First-principles data

crystal, space group, case, functional, calculated band gap E_g [eV]
Fe2Co2Al3Si, P4/mmm, +2% uniaxial strain along [001], PBEsol, 0.00
Hf2TaCo9, "R-3m, no. 166", -, PBEsol, 0.00